Computed values

[r²SCAN+D3(BJ)] 4H hexagonal Ag, (11-20)-oriented surface, t_film = 4.3 Å: surface energy γ = 1.42 J m-2; vs expt.: Ag (Fm-3m): mean surface energy 1.14 J/m² (crystal-vapor)
[DFT (r2SCAN)] La2NiZnO6 (R-3), (11-20)-oriented surface, t_film = 5.5 Å: surface energy γ = 1.23 J m-2